Calculated properties

Task: estimate the LDA+U result for WVO₄ [No. 65] (no spin).
Answer: mean density of states in a window of roughly ±0.4 eV centred on EF 0.463 states/eV per atom and energy relative to the ferromagnetically initialized configuration 945.7 meV per V atom

Task: estimate the SCAN result for NbW [No. 65] (at 3 GPa).
Answer: average volume per atom 16.3 Å³ per atom

Task: estimate the PET-OMat-S (machine-learned potential) result for FeNi [Pm-3m].
Answer: relative energy E_rel vs. the CuPt-type polymorph 87.57 meV atom⁻¹

Q: What does HSE06+D3(BJ) give for GaBNAs [No. 187] (at 1 GPa)?
A: The computed smallest valence-to-conduction band gap at the same k-point is 0.247 eV.

Task: estimate the DFT-r2SCAN result for hexagonal trilithium antimonide.
Answer: crystallographic density Dx 3.003 g/cm³, mean nearest-neighbor separation 2.703 angstrom, lattice parameter along the a axis 4.678 angstrom, c 8.320 angstrom and average distance from the Li site to the atoms in its nearest-neighbour shell 2.965 angstrom
Experimentally, it has a density of 2.98 g/cm³ (α, Na3As type, X-ray density) and a = 4.71, c = 8.326 Å (α).

Q: What does DFT-PBEsol give for AlSc₃O₆ [No. 8]?
A: The frequency of the lowest Γ-point optical mode (negative values denote imaginary frequencies) is 94.39 cm^-1.

Task: estimate the MACE-MPA-0 (machine-learned potential) result for Au2HgInSn [P-6m2].
Answer: B0 55 GPa

Task: estimate the SevenNet-l3i5 (machine-learned potential) result for K₂TaNbSe₆ [No. 123].
Answer: average volume per atom 27.6 Å³ per atom